{"formula": "InGaZnO4 (amorphous, quench rate = 270 K/ps)", "case": "Ga atom (bonded to 4 O at 1.83 to 1.90 Å), quenched structure 5, no defects", "xc": "LAK on r²SCAN geometries", "remark": "such values missed their lab check; a learned potential made the glass", "⁷¹Ga NMR quadrupolar coupling parameter C_Q [MHz]": 21.4}
{"formula": "a-InGaZnO (In:Ga:Zn = 1:2:1)", "case": "Ga atom (bonded to 4 O at 1.82 to 1.94 Å), quenched structure 1, no defects", "xc": "r²SCAN with semicore states", "remark": "such values missed their lab check; a learned potential made the glass; the sign means little, as η is near 1", "⁷¹Ga NMR quadrupolar coupling parameter C_Q [MHz]": 24.9}
{"formula": "a-InGaZnO (In:Ga:Zn = 2:2:1)", "case": "Ga atom (bonded to 4 O; 2.90 Å from the defect) at interstitial H (charge -1; as a hydroxyl; nearest metals Zn at 2.4 Å, In at 2.7 Å, In at 2.8 Å, Ga at 2.9 Å and In at 3.1 Å)", "xc": "HSE06 on r²SCAN geometries", "remark": "such values missed their lab check; a learned potential made the glass; metals trap two of the electrons, and in HSE06 such forms are almost never as stable as charge +1", "⁷¹Ga NMR quadrupolar coupling parameter C_Q [MHz]": 25.8}
{"formula": "Ga2O3 in the amorphous phase", "case": "Ga atom (bonded to 4 O; 3.94 Å from the defect) at an O vacancy holding one H (charge +1; as H on metal; the missing O was bonded to 3 Ga; nearest metals Ga at 1.8 Å, Ga at 2.0 Å, Ga at 2.9 Å, Ga at 3.0 Å and Ga at 3.4 Å)", "xc": "r2SCAN", "remark": "such values missed their lab check; a learned potential made the glass", "⁷¹Ga NMR quadrupolar coupling parameter C_Q [MHz]": 24.6, "electric-field-gradient (EFG) asymmetry η": 0.24}
{"formula": "amorphous In-Ga oxide (In:Ga = 1:1)", "case": "Ga atom (bonded to 4 O; 3.81 Å from the defect) at an O vacancy holding one H (charge +1; as H on metal; the missing O was bonded to 2 In and 1 Ga; nearest metals In at 1.8 Å, In at 2.0 Å, Ga at 2.8 Å, In at 3.6 Å and Ga at 3.7 Å)", "xc": "HSE06 on r²SCAN geometries", "remark": "such values missed their lab check; a learned potential made the glass; includes a lasting rearrangement of the glass", "⁷¹Ga NMR quadrupolar coupling parameter C_Q [MHz]": -11.2}